First-principles data

With r2SCAN meta-GGA, we obtain for Y4AlS3 (space group Cmmm) an optical dielectric constant (real part, 633 nm) of -1.1 and an imaginary relative permittivity (2nk) at 633 nm of 11.
With r2SCAN meta-GGA, we obtain for SrZn3Ti4O12 (space group Im-3) an electron effective mass m* of 1.00 m₀.
With r2SCAN + spin-orbit coupling, we obtain for Ca₃MgSn₂ (space group #72) a spin splitting of the valence band of 0.00 meV, a valence-band spin-splitting coefficient α of 0.00 eV Å, a spin-splitting energy ΔE (CB) of 0.00 meV and a conduction-band spin-splitting constant α of 0.00 eV Å.
With r2SCAN meta-GGA, we obtain for HfMo₄ (space group #12) a resistivity–mean free path product along the worst axis of 11.4 ×10⁻¹⁶ Ω m².
Calculations on Ti₄AuC₃ (space group #194) with r2SCAN meta-GGA yield an E_f of -0.89 eV/atom.
Calculations on Sc₆AuP₂Se₃ (space group #12) with r2SCAN meta-GGA yield a density of states at the Fermi energy of 0.51 per eV per atom.
Calculations on Hf₂WO₄(PO₄)₂ (space group #60) with r2SCAN meta-GGA yield an electron effective mass m* of 3.60 m₀.
With r2SCAN meta-GGA, we obtain for CaPdPt2B (space group P4/mmm) a Ca 3d PDOS at E_F (states/eV/Ca atom) of 0.096, a Pd 4d PDOS at E_F (states/eV/Pd atom) of 0.21, a Pt 5d PDOS at E_F (states/eV/Pt atom) of 0.46 and a B 2p PDOS at E_F (states/eV/B atom) of 0.44.